Calculated properties

compound	space group	system	functional	remark	result	experiment
CaIr2SiGe	#107	-	DFT-PBEsol	-	softest optical mode frequency at q = 0 (negative if unstable) 124.3 cm-1	-
ScAsTe	#129	-	vdW-DF3-opt1	-	DOS within ~0.4 eV of EF 0.322 states/eV per atom	-
YB2C(100) slab	#55	10.0 Å slab	DFT (LDA)	-	WF 2.83 eV	-
In3BAs2Sb2(010) slab	#8	6.3 Å slab	HISS+SOC	-	calculated lowest direct bandgap 0.873 eV	-
ZrW2MoN2(110) slab	#99	4.3 Å slab	DFT-PBEsol	-	surface energy 1.84 J m-2	-
HgSbAs	P3m1	Bi substituting for Sb, 1 in 9	DFT-PBEsol	doubtful	DOS within ~0.4 eV of EF 0.315 states/eV per atom	-
Ca3ZnAl3Sn2	P31m	Ge substituting for Sn, 1 in 12	DFT-HSE06	-	DOS within ~0.4 eV of EF 0.288 states/eV per atom	-
Bi(10-11) slab	#194	7.7 Å slab	DFT-PBEsol	-	surface energy 0.49 J m-2	Bi (phase not stated): mean surface energy = 0.55 J/m² (523 K)
Ag7Cu(100) slab	#65	11.7 Å slab	DFT-r2SCAN	-	WF 4.14 eV	-
La2Rh5B4	#69	gold on the rhodium site (Au(Rh)) (site 1 of 3), substitution level 1/15	MACE-MPA-0 (machine-learned potential)	-	substitution energy E_sub 1.76 eV	-
HfV8Mo3	P3m1	-	DFT-PBEsol	-	DOS within ~0.4 eV of EF 0.830 states/eV per atom	-
TiNbW4N6	#25	carbon on the nitrogen site (C(N)) (site 1 of 4), substitution level 1/12	DFT-r2SCAN	-	lattice parameter a 2.885 Å; cell length b 8.525 Å; lattice parameter c 4.992 Å; ⟨dNN⟩ (dopant site, 6-fold coordination) 2.179 Å; relative change in volume per atom 0.337 %	-
LaCuIn	P-62m	-	AM05	-	DOS within ~0.2 eV of EF 0.668 states/eV per atom	-
Pd2AuGa2	#127	-	DFT-r2SCAN	-	DOS within ~0.4 eV of EF 0.286 states/eV per atom	-
Ti4Ru5Ga(110) slab	#123	4.3 Å slab	PET-OMat-S (machine-learned potential)	-	surface energy 2.25 J m-2	-
Sr2Pt4AlGe3	#115	-	DFT-r2SCAN	-	DOS within ~0.4 eV of EF 0.501 states/eV per atom	-